Calculated properties

Compound & Space group & Case & Method & Remark & Result \\
\hline
Ni$_{3}$Si$_{4}$ & R$\bar{3}$m, #166 & - & MVS & - & calculated band gap 0.00 eV \\
SrRh$_{6}$As$_{4}$ & P$\bar{6}$m2, #187 & germanium-on-arsenic substitution (9-fold site), substituted fraction x = 1/12 & DFT-PBEsol & - & substitution energy -0.37 eV \\
BaPdNiO4 & Imma & Sr substituting for Ba, 1 in 4 & HSEsol & - & calculated widest gap near the Fermi level 1.990 eV; calculated gap between filled and empty levels 1.990 eV; net spin moment of the cell 8 μB; largest spin moment on one atom 1.719 μB \\
Ba$_{2}$Mg$_{6}$Sn$_{3}$ & P$\bar{6}$2m, #189 & (10$\bar{1}$0) slab, 7.6-Å-thick slab & DFT-r2SCAN & - & density of states within about 0.2 eV of the Fermi level 0.335 states/eV per atom \\
Zr$_{2}$Zn$_{2}$GaAl & P$\bar{6}$m2, #187 & - & DFT-PBEsol & - & volume 16.8 Å³/atom \\
In$_{5}$P$_{4}$Sb & Imm2, #44 & (100) slab, 8.5-Å-thick slab & DFT-HSE06 & - & mean distance to the nearest neighbour 2.556 Å; distance between the film's outermost nuclei 7.607 Å; shortest distance between two atoms 2.514 Å \\
RbK2TiCl6 & No. 148 & - & DFT (LDA) & doubtful: it includes the strain energy of another functional's geometry & energy of formation -1.98 eV/atom \\
Ta$_{4}$W$_{3}$Mo$_{4}$ & C2/m, #12 & (110) slab, 4.4-Å-thick slab & DFT-HSE06 & - & density of states within about 0.2 eV of the Fermi level 0.696 states/eV per atom \\
InGaSe$_{3}$ & Cc, #9 & - & DFT-PBEsol & - & transverse speed of sound in a polycrystal 1.741 km/s; elastic Debye temperature 193.5 K \\
Ti$_{2}$Ag & I4/mmm, #139 & arsenic-on-titanium substitution, substituted fraction x = 1/18 & DFT-HSE06 & - & substitution energy -0.83 eV \\
YRuIn$_{3}$ & Pm$\bar{3}$m, #221 & platinum-on-ruthenium substitution, substituted fraction x = 1/6 & SOGGA & doubtful: it includes the strain energy of another functional's geometry & substitution energy -1.12 eV \\
PdAu$_{4}$Ag$_{4}$ & I4/mmm, #139 & lithium-on-silver substitution, substituted fraction x = 1/12 & DFT-r2SCAN & - & density of states within about 0.4 eV of the Fermi level 0.225 states/eV per atom \\